{"formula": "cubic PdSe2", "sg": "#205", "case": "Li atom occupying a Pd lattice site, sublattice concentration 1/8", "xc": "r2SCAN", "lattice parameter a [angstrom]": 6.250, "average nearest-neighbor distance at the 6-coordinate dopant site [angstrom]": 2.707, "volume change per atom [%]": 0.612}
{"formula": "cubic Cu3YO4", "sg": "#223", "case": "neutral interstitial O, relative to the pure elements, supercell of 32 atoms", "xc": "HSE06", "remark": "doubtful: it includes the strain energy of another functional's geometry", "ΔEf [eV]": 2.25}
{"formula": "monoclinic Au2Pd3Cr", "sg": "#10", "case": "Co atom occupying a Pd lattice site (next to 6 Au, 2 Cr and 4 Pd), sublattice concentration 1/12", "xc": "HSE06", "remark": "doubtful", "ΔE_sub [eV]": -0.13}
{"formula": "trigonal PdLi2Br6", "sg": "#162", "case": "2D form, 4-layer-thick film", "xc": "r2SCAN", "IP [eV]": 7.35}